crystal  symmetry  system  method  remark  result
FeCu2Ga  P4/mmm  on the lattice of FeNi2Ga  PBEsol  -  mean distance to the nearest neighbour 2.515 Å; mean distance from the Cu site to its 12 nearest neighbours 2.519 Å
CdSiF₆  R3̄  -  PET-MAD-S 1.6 (machine-learned potential)  -  energy of formation -3.10 eV per atom
Cu₃SbTe₄  Pmm2  ordered Aem2 structure  PET-OMat-S (machine-learned potential)  -  volume 28.6 Å³ per atom
Tl3AgH4  Imm2  on the lattice of Cs3AgH4  r²SCAN  -  hole mass (harmonic mean over directions) 0.586 m_e
Cd₃Sn₃Se₅Te  C2/m  -  vdW-DF3-opt2  doubtful: it includes the strain energy of another functional's geometry  energy of formation -0.44 eV per atom
AlB3N4  Cm  -  GFN1-xTB (tight binding)  doubtful: it relaxed to a cell whose proportions differ from the given one's by over 8%  hole mass (harmonic mean over directions) 1.182 m_e; shear modulus (Hill average) 60.95 GPa; Young's modulus (Hill average) 158.5 GPa; Poisson's ratio (Hill average) 0.300; longitudinal speed of sound in a polycrystal 9.157 km/s
Mg₂Cd₄Se₂S₃Te  Cm  -  HSE06  -  lattice constant a 22.07 Å; lattice constant b 4.261 Å; lattice constant c 7.392 Å; density 4.461 g/cm³; mean distance to the nearest neighbour 2.548 Å; β of the conventional cell 109.5 °
krypton (Kr)  P6₃/mmc  ε_[11̄00] = +2%, uniaxial  rVV10  without LO-TO splitting  top optical phonon 66 cm⁻¹
CoPd₅Ni₆  Pmm2  -  MACE-MPA-0 (machine-learned potential)  -  shear modulus (Hill average) 45.60 GPa; Young's modulus (Hill average) 126.0 GPa; Poisson's ratio (Hill average) 0.381; longitudinal speed of sound in a polycrystal 4.857 km/s; transverse speed of sound in a polycrystal 2.130 km/s; elastic Debye temperature 304.6 K
tetragonal rutile vanadium(IV) oxide  -  AFM ↑↑↓↓  LDA  -  largest spin moment on one atom 0.170 μB; energy relative to the parallel start 19.18 meV per V atom
RuCo₃GeSi₃  R3  -  LDA  doubtful: it includes the strain energy of another functional's geometry  energy of formation -0.58 eV per atom
SnSi₅  C222  -  GFN1-xTB (tight binding)  without LO-TO splitting  top optical phonon 469 cm⁻¹
KH2PO3S  Cm  -  MACE-MPA-0 (machine-learned potential)  -  energy of formation -1.65 eV per atom
Ta₅Mn₂  C2/m  -  r2SCAN+rVV10  -  density of states within about 0.2 eV of the Fermi level 0.515 states/eV per atom
In₂Ga₃P₅  Imm2  -  PBEsol  -  lowest optical phonon at the zone centre (negative if imaginary) 59.20 cm⁻¹
V₄CrMn₃  P4/mmm  -  PET-OMat-S (machine-learned potential)  -  elastic constant C44 75.86 GPa; Poisson's ratio (Hill average) 0.302; longitudinal speed of sound in a polycrystal 6.973 km/s; transverse speed of sound in a polycrystal 3.713 km/s; elastic Debye temperature 539.7 K
Zr2W3TiC6  P4mm  +2% biaxial strain in the (100) plane, other dimensions held  vdW-DF  -  density of states within about 0.4 eV of the Fermi level 0.397 states/eV per atom
CdIn2Se4  P-42m  -  PET-OMat-S (machine-learned potential)  -  volume 30.4 Å³ per atom
C₁₀H₄Br₂N₄S₄  P2₁/c  P = 3 GPa  HSE06+D3(BJ)  -  computed smallest direct gap 1.898 eV
V2GaC  P63/mmc  +1.2% biaxial strain in the (10-10) plane  HSEsol  -  volume 11.5 Å³ per atom
Na₂ZnSnCl₆  R3  fixed Na₂CdSnCl₆ cell  HSE06  -  computed smallest direct gap 4.041 eV
cesium tetrafluoroarsenite (CsAsF₄)  C2  -  SCAN  -  computed smallest direct gap 5.195 eV
NiAs-type MoN  P63/mmc  -  PBEsol  -  density of states within about 0.2 eV of the Fermi level 0.459 states/eV per atom; mean Fermi velocity 7.038 10⁵ m/s
vanadium(II) oxide (VO)  P6̄2m  -  TASK  doubtful: the run may have ended in a false, metastable or unconverged electronic or spin state  density of states within about 0.2 eV of the Fermi level 0.720 states/eV per atom; spin polarisation near the Fermi level 86.24 %; largest spin moment on one atom 1.500 μB
La2Ni4Sb2CN  C2/m  +1.5% uniaxial strain along [010]  PBEsol  -  volume 16.2 Å³ per atom
carbon diselenide (CSe₂)  P4₂/mnm  -  DD-RSH-CAM  -  computed band gap 4.11 eV
zircon-type hafnium(IV) silicate  -  ε_[001] = -0.5%, uniaxial  HSE06  doubtful: two programs disagree under PBEsol  hole mass (harmonic mean over directions) 2.157 m_e
CdZnO₂  P3m1  -  r²SCAN  -  lattice constant a 3.394 Å; lattice constant c 16.91 Å; density 6.194 g/cm³; mean distance to the nearest neighbour 2.036 Å; shortest distance from Zn to its first shell of neighbours 1.943 Å; longest distance from Zn to its first shell of neighbours 2.040 Å
Pt2Pd2Fe5  C2/m  -  MACE-MPA-0 (machine-learned potential)  -  volume 13.9 Å³ per atom
Sr₂Bi₂O₇  C2/m  -  WC  doubtful: it includes the strain energy of another functional's geometry  energy of formation -1.59 eV per atom
indium monobismuthide (InBi)  P6̄m2  ε_[0001] = +1%, uniaxial  rev-vdW-DF2  -  mean Fermi velocity 9.243 10⁵ m/s
Nb₅Ni₂  I4/mmm  -  r²SCAN  -  density of states within about 0.2 eV of the Fermi level 0.983 states/eV per atom